At the r2SCAN level, Co-site Ni (next to 8 Si) in vanadium cobalt silicide (VCo3Si5) in I-4m2 (substitution level 1/12) shows a substitution energy of -0.34 eV.
According to PBEsol, Ti substituting for Zr in ZrFe2 in I41/amd (under -1.5% of biaxial strain in the (001) plane, 1 in 8) (remark: doubtful) has a substitution energy of -0.04 eV.
According to r2SCAN+SOC, vanadium-site Y in L12 Rh3V (substitution level 1/8) (remark: doubtful: it includes the strain energy of another functional's geometry) has a substitution energy of -0.24 eV.
According to SG4, Ag-site In (next to 10 Ag and 2 Pd) in Pd2Ag7 intermetallic in P-31m (substitution level 1/21) has a substitution energy of -0.38 eV.
According to r2SCAN, Mg substituting for Sc (site 1 of 3) in Sc5In2N7 in C2/m (1 in 10) has a substitution energy of 3.48 eV.
According to PBEsol, Pt-site Co in niobium platinum silicide (NbPtSi) in Pnma (substitution level 1/8) has a substitution energy of 0.18 eV.
At the r2SCAN level, Sn-site Pb (site 2 of 3) in S6Se2Sn3V in P2/m (substitution level 1/6) (remark: doubtful: it includes the strain energy of another functional's geometry) shows a substitution energy of 0.99 eV.
At the HSE06 level, Ni-site Sb in Ni(dca)2 in P42/mnm (substitution level 1/4) (remark: doubtful: it includes the strain energy of another functional's geometry) shows a substitution energy of 4.71 eV.
At the LDA level, Bi substituting for Ni in NiRh2S4 in I41/amd (1 in 4) (remark: doubtful: it includes the strain energy of another functional's geometry) shows a substitution energy of 2.13 eV.
According to HSE06, Pt-site Bi in a sheet of hafnium tin platinum sulfide (HfSnPtS6) (substitution level 1/4) has a substitution energy of 1.64 eV.
According to PBEsol, As-site Ge in AsCdPSn in I212121 (substitution level 1/10) (remark: doubtful: it relaxed to a cell whose proportions differ from the given one's by over 8%) has a substitution energy of 0.97 eV.
According to r2SCAN+rVV10, In-site Ge (site 2 of 6) in As2In6NP3 in Pm (substitution level 1/12) has a substitution energy of 0.63 eV.
At the PBEsol level, Te-site Br in AsLa2Te in R3m (substitution level 1/13) shows a substitution energy of -0.24 eV.
According to HSE06, Zr-site Ta in FeB-type zirconium monogermanide (substitution level 1/16) has a substitution energy of 1.64 eV.
At the HSE06 level, Cd-site Ru in chalcopyrite cadmium germanium diarsenide in I-42d (substitution level 1/10) shows a substitution energy of 1.73 eV.
At the HSE06 level, Zr substituting for Hf in Ti2Hf2MoC5 in R-3m (1 in 8) (remark: doubtful: it includes the strain energy of another functional's geometry) shows a substitution energy of 0.12 eV.